Calculated properties

We ran r2SCAN+rVV10//rev-vdW-DF2 on the reaction Mo(C6H6)(CO)3(g) + 3 N2O(g) → Mo(s) + C6H6(g) + 3 CO2(g) + 3 N2(g) (remark: this method missed its lab check, putting depositions too far uphill) and found that its electronic energy of reaction is -8.47 eV, its Gibbs free energy change at 200 °C for gaseous reactants and products each at 1 bar is -10.47 eV, its Gibbs free energy change at 300 °C for gaseous reactants and products each at 1 bar is -10.86 eV and its Gibbs free energy change at 400 °C for gaseous reactants and products each at 1 bar is -11.25 eV.
When the reaction Rh(acac)(CO)2(g) + 3/2 N2H4(g) → Rh(s) + 3 HCN(g) + 4 CO(g) + 5 H2(g) (acac: acetylacetonate) is calculated with optB88-vdW//rev-vdW-DF2 (remark: this method missed its lab check, putting depositions too far uphill), the electronic energy of reaction is 7.64 eV, the Gibbs free energy change at 200 °C for gaseous reactants and products each at 1 bar is -0.24 eV, the Gibbs free energy change at 300 °C for gaseous reactants and products each at 1 bar is -1.56 eV and the Gibbs free energy change at 400 °C for gaseous reactants and products each at 1 bar is -2.90 eV.